Compound & Space group & System & Method & Remark & Result \\
\hline
AlAs & F-43m & in uniaxial strain normal to (110), lateral lattice held & DFT-r2SCAN & - & volume change at 18% tensile strain 18.0 %; volume change at 21% tensile strain 21.0 %; volume change at 24% tensile strain 24.0 %; volume change at 27% tensile strain 27.0 %; volume change at 30% tensile strain 30.0 %; volume change at 33% tensile strain 33.0 % \\
CoAl & Pm-3m & in compression along [100], other stresses relaxed & DFT-r2SCAN & run without spin, though a magnetic state lies lower at the highest stress; past the first instability in r2SCAN & dilatation ΔV/V$_0$ at an applied compressive strain of 20% -8.2 %; dilatation ΔV/V$_0$ at an applied compressive strain of 22% -6.9 %; dilatation ΔV/V$_0$ at an applied compressive strain of 24% -6.4 %; dilatation ΔV/V$_0$ at an applied compressive strain of 26% -6.2 %; dilatation ΔV/V$_0$ at an applied compressive strain of 28% -5.2 %; dilatation ΔV/V$_0$ at an applied compressive strain of 30% -5.4 % \\
InP & F$\bar{4}$3m, #216 & ordered alloy with Si on 1 of 8 In sites, neutral In7SiP8 cell of symmetry F-43m, in tension along [111], other stresses relaxed & DFT-r2SCAN & - & volume change at 15% tensile strain 8.6 %; volume change at 15.6% tensile strain 9.2 %; volume change at 16.2% tensile strain 9.8 %; volume change at 17.5% tensile strain 10.8 %; volume change at 20% tensile strain 13.3 %; volume change at 22.5% tensile strain 15.6 % \\
Mo & Im-3m & ordered alloy with Pt on 1 of 16 Mo sites, neutral Mo15Pt cell of symmetry Pm-3m, in tension along [100], other stresses relaxed & DFT-r2SCAN & - & volume change at 1% tensile strain 0.4 %; volume change at 2.5% tensile strain 1.0 %; volume change at 5% tensile strain 2.0 %; volume change at 7.5% tensile strain 2.9 %; volume change at 10% tensile strain 3.6 %; volume change at 11.2% tensile strain 3.8 % \\
NbAl3 & I4/mmm & D022 structure, in compression along [100], other stresses relaxed & DFT-r2SCAN & past the first instability in r2SCAN & dilatation ΔV/V$_0$ at an applied compressive strain of 12% -4.2 %; dilatation ΔV/V$_0$ at an applied compressive strain of 13% -4.1 %; dilatation ΔV/V$_0$ at an applied compressive strain of 14% -3.4 % \\
InSb & F$\bar{4}$3m, #216 & in shear on (111) along [-1-12], other stresses relaxed & DFT-r2SCAN & - & volume strain ε$_V$ under 21% applied shear strain -0.5 %; volume strain ε$_V$ under 24.5% applied shear strain -0.7 %; volume strain ε$_V$ under 28% applied shear strain -1.0 %; volume strain ε$_V$ under 31.5% applied shear strain -1.3 %; volume strain ε$_V$ under 35% applied shear strain -1.9 % \\
IrSi & Pnma, #62 & MnP-type structure, axes b < a < c, in shear on (101) along [010], other stresses relaxed & DFT-r2SCAN & - & volume strain ε$_V$ under 1.4% applied shear strain 0.0 %; volume strain ε$_V$ under 3.5% applied shear strain 0.1 %; volume strain ε$_V$ under 7% applied shear strain 0.3 %; volume strain ε$_V$ under 10.5% applied shear strain 0.8 %; volume strain ε$_V$ under 14% applied shear strain 1.5 % \\
Co & P6$_3$/mmc, #194 & in shear on (0001) along [1-100], other stresses relaxed & DFT-PBEsol & - & volume strain ε$_V$ under 14% applied shear strain 1.0 % \\
OZn & P6$_3$mc, #186 & wurtzite structure, in compression along [2-1-10], other stresses relaxed & DFT-r2SCAN & - & dilatation ΔV/V$_0$ at an applied compressive strain of 0.8% -0.2 %; dilatation ΔV/V$_0$ at an applied compressive strain of 2% -0.6 %; dilatation ΔV/V$_0$ at an applied compressive strain of 4% -1.3 %; dilatation ΔV/V$_0$ at an applied compressive strain of 6% -2.1 %; dilatation ΔV/V$_0$ at an applied compressive strain of 8% -3.0 %; dilatation ΔV/V$_0$ at an applied compressive strain of 10% -4.0 % \\
AlTi & P4/mmm, #123 & L10 structure, in biaxial tension in (100), equal strains in the plane, free along its normal & DFT-r2SCAN & run without spin, though a magnetic state lies lower at the highest stress & relative volume change at 10% biaxial strain 6.7 %; relative volume change at 10.5% biaxial strain 6.7 %; relative volume change at 11% biaxial strain 6.4 %; relative volume change at 12% biaxial strain 4.6 % \\
ZrN & Fm-3m & in shear on (111) along [1-10], other stresses relaxed & DFT-r2SCAN & - & volume strain ε$_V$ under 1.4% applied shear strain 0.0 %; volume strain ε$_V$ under 3.5% applied shear strain 0.1 %; volume strain ε$_V$ under 7% applied shear strain 0.3 %; volume strain ε$_V$ under 10.5% applied shear strain 0.8 %; volume strain ε$_V$ under 14% applied shear strain 1.4 %; volume strain ε$_V$ under 17.5% applied shear strain 2.2 % \\
Si & Fd$\bar{3}$m, #227 & ordered alloy with N on 1 of 16 Si sites, neutral Si15N cell of symmetry R3m, in shear on (111) along [11-2], other stresses relaxed & DFT-r2SCAN & the structure may change to another form before the highest stress; the cell distorts with no load, and only one orientation of that was followed & volume strain ε$_V$ under 16.6% applied shear strain -1.8 %; volume strain ε$_V$ under 20.1% applied shear strain -2.1 %; volume strain ε$_V$ under 23.6% applied shear strain -2.6 %; volume strain ε$_V$ under 27.1% applied shear strain -3.1 %; volume strain ε$_V$ under 30.6% applied shear strain -3.7 %; volume strain ε$_V$ under 34.1% applied shear strain -4.4 % \\
Ru & P6$_3$/mmc, #194 & in shear on (0001) along [2-1-10], other stresses relaxed & DFT-r2SCAN & past the first instability in r2SCAN & volume strain ε$_V$ under 10.5% applied shear strain 0.6 %; volume strain ε$_V$ under 14% applied shear strain 1.1 %; volume strain ε$_V$ under 15.9% applied shear strain 1.3 %; volume strain ε$_V$ under 17.5% applied shear strain 1.5 %; volume strain ε$_V$ under 18.4% applied shear strain 1.6 %; volume strain ε$_V$ under 19.2% applied shear strain 1.8 % \\
AsB & F$\bar{4}$3m, #216 & in compression along [100], other stresses relaxed & DFT-r2SCAN & - & dilatation ΔV/V$_0$ at an applied compressive strain of 0.8% -0.5 %; dilatation ΔV/V$_0$ at an applied compressive strain of 2% -1.2 %; dilatation ΔV/V$_0$ at an applied compressive strain of 4% -2.4 %; dilatation ΔV/V$_0$ at an applied compressive strain of 6% -3.4 %; dilatation ΔV/V$_0$ at an applied compressive strain of 8% -4.4 %; dilatation ΔV/V$_0$ at an applied compressive strain of 10% -5.2 % \\
AlNi & Pm$\bar{3}$m, #221 & in shear on (112) along [11-1], other stresses relaxed & DFT-r2SCAN & past the first instability in r2SCAN & volume strain ε$_V$ under 35% applied shear strain 5.9 % \\
CdS & P63mc & wurtzite structure, in tension along [2-1-10], other stresses relaxed & DFT-r2SCAN & - & volume change at 20% tensile strain -3.0 %; volume change at 20.6% tensile strain -3.6 %; volume change at 21.2% tensile strain -4.7 % \\